β-Si3N4(0001) functionalized with NH2 at 6.0/nm² and NH at 6.0/nm², band of the antisymmetric N-H stretch of weakly hydrogen-bonded NH2 bonded to Si (3 modes per cell) at the reacting site before the step N-H* + SiPh(OMe)3 → N-SiPh(OMe)2* + MeOH, cell area 1.5 nm² by r2SCAN+rVV10 (remark: not checked against measurements) → infrared intensity (per cell, field normal to the surface) 11 km/mol
OH-modified Si(111) with one Si–OH bond at every surface Si atom, band of the bend of OH bonded to Si (5 modes per cell) at the reacting site before the step O-H* + SiMe3(NMe2) → O-SiMe3* + HNMe2, cell area 1.2 nm² by rev-vdW-DF2 (remark: not checked against measurements; an idealized termination) → infrared intensity (per cell, field normal to the surface) 140 km/mol
chlorinated α-Al2O3(0001), with 5.1 terminal Cl and 5.1 bridging OH per nm², band of the bend of OH bonded to three Al (mixed with the antisymmetric Al-O stretch of OH bonded to three Al; the lower in wavenumber of 2 such; 7 modes per cell), cell area 1.4 nm² by DFT-PBEsol (remark: not checked against measurements; less sure, as it couples to atoms that were held) → infrared intensity (per cell, field normal to the surface) 260 km/mol
amorphous SiO2 with 4.1 OH/nm², band of the antisymmetric C-H stretch of CH3 bonded to C (2 modes per cell) at the reacting site before the step O-H* + O-Ru(EtCp)* → (O)2Ru* + EtCpH (earlier: Ru(EtCp)(dmpd) binds at O-H and loses dmpd as Hdmpd; dmpd = 2,4-dimethylpentadienyl), cell area 1.5 nm² by DFT-PBEsol (remark: not checked against measurements; one small patch, and a learned potential made the glass) → infrared intensity (per cell, field normal to the surface) 0.1 km/mol
amorphous InGaZnO4 with 6.9 OH/nm², band of the skeletal bend at Si bonded to Cl, two O and Si (mixed with the symmetric Si-Cl stretch of Cl bonded to Si; one mode per cell) at the reacting site after the step O-Si(SiCl3)Cl2* + H2O → O-Si(SiCl3)Cl(OH)* + HCl (earlier: Si2Cl6 binds at O-H and loses Cl as HCl; SiCl3 = trichlorosilyl), cell area 1.2 nm² by r2SCAN+rVV10 (remark: not checked against measurements; one small patch, and a learned potential made the glass; the product may have lower forms) → infrared intensity (per cell, field normal to the surface) 7.0 km/mol
Ir(111), with a quarter layer of O in fcc hollows (2×2), band of the rock of CH3 bonded to C (mixed with the C-C stretch of CH3 bonded to C; one mode per cell) at the reacting site after the step Ru(EtCp)2 → C14H17Ru* + H* (Ru(EtCp)2 dissociates at a C-H bond of an ethyl's CH3), 1.0 nm² cell by DFT-PBEsol (remark: not checked against measurements; the product may have lower forms) → infrared intensity (per cell, field normal to the surface) 0.0 km/mol
adsorbate-free W(110), band of the symmetric C-H stretch of CH3 bonded to Si (one mode per cell) at the reacting site after the step SiMe3(NMe2) → SiMe3* + NMe2*, cell area 1.1 nm² by r2SCAN+rVV10 (remark: not checked against measurements; the product may have lower forms) → infrared intensity (per cell, field normal to the surface) 13 km/mol
amorphous HfO2 with 6.7 OH/nm², band of the bend of OH bonded to two Hf (mixed with the antisymmetric Hf-O stretch of O bonded to two Hf; the 2nd highest in wavenumber of 4 such; 2 modes per cell) at the reacting site after the step O-H* + HfCl4 → O-HfCl3* + HCl, cell area 1.2 nm² by DFT-PBEsol (remark: not checked against measurements; one small patch, and a learned potential made the glass; the product may have lower forms) → infrared intensity (per cell, field normal to the surface) 110 km/mol